{"compound": "Fe₁₀O₁₁ (iron oxide)", "space_group": "P1̄", "method": "r²SCAN+U", "C11 [GPa]": 298, "C12 [GPa]": 133, "C13 [GPa]": 132, "C22 [GPa]": 235, "C23 [GPa]": 104, "C33 [GPa]": 235}
{"compound": "NiGa2MoO6", "space_group": "C2/c", "method": "r²SCAN+U", "C46 [GPa]": 14.9}
{"compound": "La3PdAg3", "space_group": "Imm2", "method": "DFT (r2SCAN)", "C11 [GPa]": 55.7, "C12 [GPa]": 42.0, "C13 [GPa]": 41.5, "C22 [GPa]": 85.8, "C23 [GPa]": 54.9, "C33 [GPa]": 82.0}
{"compound": "inverse spinel MgIn₂O₄", "space_group": "Imma", "method": "DFT (r2SCAN)", "C44 [GPa]": 85.9, "C55 [GPa]": 78.6, "C66 [GPa]": 35.8}
{"compound": "intermetallic Sc₃TaMn₈", "space_group": "P1", "method": "DFT (r2SCAN)", "C24 [GPa]": 3.2, "C25 [GPa]": -1.2, "C26 [GPa]": -4.2, "C34 [GPa]": -7.9, "C35 [GPa]": 1.7, "C36 [GPa]": -3.0}
{"compound": "GaSe2", "space_group": "P-1", "method": "r²SCAN+rVV10", "C11 [GPa]": 82.5, "C12 [GPa]": 10.6, "C13 [GPa]": 8.6, "C22 [GPa]": 33.2, "C23 [GPa]": 21.5, "C33 [GPa]": 61.0}
{"compound": "AgTi(SO₄)₂", "space_group": "C2/m", "method": "r²SCAN+U", "C44 [GPa]": 26.5, "C55 [GPa]": 11.9, "C66 [GPa]": 25.5, "C15 [GPa]": 18.7, "C25 [GPa]": 18.7, "C35 [GPa]": 11.0}
{"compound": "Ba₂Co(OH)₆", "space_group": "P2₁/c", "method": "r²SCAN+U", "C44 [GPa]": 28.9, "C55 [GPa]": 33.0, "C66 [GPa]": 24.9, "C15 [GPa]": -3.2, "C25 [GPa]": -5.4, "C35 [GPa]": 4.0}
{"compound": "intermetallic Mn₂Ru₃Ga", "space_group": "Cmmm", "method": "DFT (r2SCAN)", "C44 [GPa]": 157, "C55 [GPa]": 159, "C66 [GPa]": 70.5}
{"compound": "ScZrBi", "space_group": "P4/nmm", "method": "DFT (r2SCAN)", "C11 [GPa]": 99.8, "C12 [GPa]": 68.1, "C13 [GPa]": 62.5, "C33 [GPa]": 156, "C44 [GPa]": 30.2, "C66 [GPa]": 66.8}
{"compound": "intermetallic Y₂RuIrZn", "space_group": "Imm2", "method": "DFT (r2SCAN)", "C11 [GPa]": 159, "C12 [GPa]": 74.7, "C13 [GPa]": 113, "C22 [GPa]": 180, "C23 [GPa]": 77.0, "C33 [GPa]": 199}
{"compound": "Li₂TaNbO₆ (lithium tantalum niobium oxide)", "space_group": "R3", "method": "DFT (r2SCAN)", "C15 [GPa]": 0.7}
{"compound": "intermetallic MgCo₅Zn₇", "space_group": "Imm2", "method": "DFT (r2SCAN)", "C44 [GPa]": 17.2, "C55 [GPa]": 34.5, "C66 [GPa]": 47.3}
{"compound": "intermetallic Pd₂Pt₂Cu₅", "space_group": "P1̄", "method": "DFT (r2SCAN)", "C11 [GPa]": 276, "C12 [GPa]": 161, "C13 [GPa]": 121, "C22 [GPa]": 283, "C23 [GPa]": 137, "C33 [GPa]": 308}
{"compound": "Cs₄PbO₃ (cesium lead oxide)", "space_group": "P2₁", "method": "r²SCAN+rVV10", "C11 [GPa]": 38.9, "C12 [GPa]": 10.8, "C13 [GPa]": 19.2, "C22 [GPa]": 37.4, "C23 [GPa]": 14.1, "C33 [GPa]": 31.0}
{"compound": "K2MnP2S6", "space_group": "P21/c", "method": "r²SCAN+rVV10", "C44 [GPa]": 9.6, "C55 [GPa]": 11.7, "C66 [GPa]": 10.7, "C15 [GPa]": -8.0, "C25 [GPa]": -3.2, "C35 [GPa]": 1.6}
{"compound": "Cs₃La(N₃)₆", "space_group": "P1̄", "method": "DFT (r2SCAN)", "C11 [GPa]": 33.1, "C12 [GPa]": 18.5, "C13 [GPa]": 17.5, "C22 [GPa]": 34.1, "C23 [GPa]": 15.9, "C33 [GPa]": 29.6}
{"compound": "Sc₂Pt₄GaGe (scandium platinum gallium germanide)", "space_group": "Amm2", "method": "DFT (r2SCAN)", "C44 [GPa]": 88.0, "C55 [GPa]": 63.3, "C66 [GPa]": 71.6}
{"compound": "intermetallic Fe₅Ir₃", "space_group": "Cmmm", "method": "DFT (r2SCAN)", "C44 [GPa]": 78.3, "C55 [GPa]": 142, "C66 [GPa]": 148}
{"compound": "intermetallic Zr₂Ru₄Ga₃", "space_group": "C2/m", "method": "DFT (r2SCAN)", "C11 [GPa]": 281, "C12 [GPa]": 145, "C13 [GPa]": 149, "C22 [GPa]": 289, "C23 [GPa]": 117, "C33 [GPa]": 308}
{"compound": "BaCo(CO₃)₂", "space_group": "P1̄", "method": "r²SCAN+U", "C11 [GPa]": 177, "C12 [GPa]": 79.0, "C13 [GPa]": 54.6, "C22 [GPa]": 179, "C23 [GPa]": 52.1, "C33 [GPa]": 73.4}
{"compound": "LaCoC (lanthanum cobalt carbide)", "space_group": "P2₁/c", "method": "DFT (r2SCAN)", "C46 [GPa]": -11.3}
{"compound": "intermetallic Hf₂NbZn₆", "space_group": "P6/mmm", "method": "DFT (r2SCAN)", "C11 [GPa]": 244, "C12 [GPa]": 64.2, "C13 [GPa]": 90.0, "C33 [GPa]": 195, "C44 [GPa]": 93.6}
{"compound": "Ta3Al", "space_group": "Cmcm", "method": "DFT (r2SCAN)", "C11 [GPa]": 273, "C12 [GPa]": 130, "C13 [GPa]": 157, "C22 [GPa]": 329, "C23 [GPa]": 92.6, "C33 [GPa]": 341}